First-principles data

Within SCAN, SiGe in P-3m1 (+3% biaxial strain in the (0001) plane) is found to have an atomic volume of 22.4 Å3/atom.